{"compound": "a free-standing (011) film of 8 cation layers cut from polar orthorhombic (Pca21) Hf0.5Zr0.5O2", "system": "polar axis c, Hf and Zr in alternate planes, 1×2 cell, with 1 × (OH⁻ added on the positive face and H⁺ added on the negative face) per 75 Å² cell", "method": "one-shot HSE06 on r2SCAN+rVV10 orbitals and geometries", "remark": "not checked against measurements; sensitive to the arrangement of H; the k-mesh can miss a band edge", "ionisation energy at the polarisation's negative face [eV]": 6.62, "EA of the negatively polarized surface [eV]": 2.08}
{"compound": "bare rutile GeO2(110)", "system": "ordered monolayer of the sulfonic acid C8H18O3S (R-SO3H → RSO3* + H*, R = octyl, H* on a surface anion), coverage 4.2 molecules nm⁻², 3 per surface cell", "method": "rev-vdW-DF2", "remark": "this kind of calculation missed its lab check; sensitive to the slab's thickness; such changes were mostly too negative; not every molecule is bonded to the surface", "ΔΦ (vacuum level shift, no band bending) [eV]": -1.71}
{"compound": "cubic C (carbon)", "space_group": "Fd-3m", "system": "complex of a sulfur substitutional and a sulfur substitutional, charge +1, spin 1/2, about C2h symmetry, nucleus: S with 3 C at 1.67 to 1.73 Å and 1 S at 1.70 Å, part of the defect and with the most spin, mean of 2 alike", "method": "r2SCAN on HSE06 geometries", "³³S quadrupolar coupling constant CQ [MHz]": 11.1, "spin density integrated over the atom's Voronoi cell [electrons]": 0.208}
{"compound": "cubic BN (boron nitride)", "space_group": "F-43m", "system": "chromium incorporated on the boron sublattice, spin magnetic moments of 2 and 3 μB in charge states +1 and 0, respectively", "method": "HISS + one-dimensional multiphonon theory with HSE06 coupling", "remark": "the carrier changes its orbital on the way; other routes probably dominate; such values missed their lab check badly, and real capture can be far faster", "direct nonradiative multiphonon hole capture cross section at room temperature, initial charge state 0 [cm²]": 2.6e-24}
{"compound": "MFM capacitor at 0 V (ferroelectric: Pca21 Hf0.5Zr0.5O2 (111), both electrodes: Rh (111))", "system": "6 cation planes thick, ordered alloy, fcc Rh strained to fit the film, abrupt single-domain model, polarization counted from cubic fluorite, with 1/2 F added for each outermost cation at its top interface, polarized toward the top interface", "method": "TASK on r2SCAN+rVV10 geometries", "remark": "not checked against measurements; rough, as the potential in the film isn't linear; the film became distorted at an interface", "out-of-plane internal field E_int in the film (positive if parallel to the polarization) [MV/cm]": 1.9}
{"compound": "[Ge(C2H2O3)(OH)4]2− in water", "system": "octahedral, singlet, ligand bound by 1 alcohol O and 1 carboxyl O; ligand, in any protonation state: glycolate", "method": "B3LYP-D4/C-PCM with no outer waters", "internuclear distance between the most positively charged H and the O bonded to it [Å]": 0.968, "zero-point energy [kJ mol⁻¹]": 255.7, "coordination number of Ge": 6}
{"compound": "aqueous H3PO4 cleavage of the Si-O bond of Si(CH3)2-O in the ring cluster Si(CH3)2O(SiH2O)2 (model of a low-k organosilicate dielectric)", "system": "with 3 extra water molecules treated explicitly, 1 mol L⁻¹ etchant, direct pathway involving no adduct", "method": "ωB97M-V/SMD//B3LYP-D4", "remark": "this method missed its lab check", "ΔEel(separated reactants → reactant complex) [kJ mol⁻¹]": -35.9, "electronic energy of the transition state relative to the separated reactants (Si-O forms, Si-O breaks and 3 H transfers) [kJ/mol]": 37.7, "electronic energy of the product complex relative to the isolated reactants [kJ mol⁻¹]": -55.3}
{"compound": "pristine (10-10) face of AlN", "system": "ordered monolayer of the thiol C6H6S (R-SH → RS* + H*, R = phenyl, H* on a surface anion), coverage 2.59 molecules nm⁻², 2 per surface cell", "method": "optB88-vdW on rev-vdW-DF2 geometries", "remark": "not checked against measurements", "ΔE_rxn per molecule (vs uncoated surface + gas, negative if favourable) [eV]": -3.64}